## SiO₂(101) (α-cristobalite, 4.9 single silanols/nm²), reaction O-H* + BMe3 → O-BMe2* + CH4 (first ligand exchange), cell area 1.63 nm²
HSE06-D3(BJ)//r²SCAN+rVV10 with a ωB97M-V cluster correction results
remark: not checked against measurements
adsorption energy E_ads of the reactant (negative = exothermic): -0.42 eV
reaction energy with reactants and products at infinite separation: -1.58 eV
energy change on going from infinitely separated reactants to surface-bound products, before any desorb: -1.73 eV
desorption energy of the gas-phase product: 0.14 eV

## Si(100)-(2×1), with one F on each dimer atom, etch step F2(g) → F (on a further Si and a further Si) + F (on the site's neighbour Si), with the surface's Si-Si parted (the first reaction of F2 near the C-Si back bond of (*Si)2(*SiF)CF; C in place of the reacting Si atom), 1.18 nm² cell
HSE06-D3(BJ)//r²SCAN+rVV10 results
remark: not checked against measurements
adsorption energy E_ads before reaction (negative = exothermic): 0.03 eV
energy of reaction (infinitely separated reactants to product): -5.81 eV

## unpassivated, adsorbate-free Si(001) surface, 2×1, reaction PH3(g) → PH2* + H* (dissociative adsorption; PH2 goes to the Si atom and H to the Ge atom) at neighbouring atoms of two dimers in one row (bare Si and bare Ge), 2.36 nm² supercell
HSE06-D3(BJ)//r²SCAN+rVV10 results
remark: not checked against measurements
E_ads before reaction (negative = bound): -1.40 eV

## β-Si3N4(0001) with 6.0 NH2 and 6.0 NH per nm², etch step (*N)2(*NH)Si(OH) + HF(g) → (*N)2SiF(OH)···*NH2 (HF adding across the Si-N back bond (to *NH)), 1.50 nm² cell
r²SCAN+rVV10 results
remark: not checked against measurements
adsorption energy E_ads before reaction (negative = exothermic): -0.73 eV
energy of reaction (infinitely separated reactants to product): 0.33 eV

## hydrogen-covered 4H-SiC(0001), reaction CH4(g) + H* → CH3* + H2(g) (exchange with a surface group; the two bonds swap partners) at a surface Si atom, 0.98 nm² supercell
ωB97M-V//r²SCAN+rVV10 with a CCSD(T) cluster correction results
remark: not checked against measurements
E_ads before reaction (negative = bound): -0.11 eV
energy of the separated products relative to the separated reactants: 0.14 eV
reaction energy excluding product desorption (separated reactants to adsorbed products): 0.10 eV
desorption energy of the gaseous product: 0.05 eV

## Ge(100)-2×1 with the dangling bond of every dimer atom saturated by one H, etch step (*Ge)GeF3 + HCl(g) → *GeH + GeClF3(g) (HCl breaking the last Ge-Ge back bond; once the site has reacted with 2 HF), cell area 1.28 nm²
r²SCAN+rVV10 results
remark: not checked against measurements
adsorption energy E_ads before reaction (negative = exothermic): -0.29 eV
rxn energy (sep. reactants → sep. products, best site found): 0.32 eV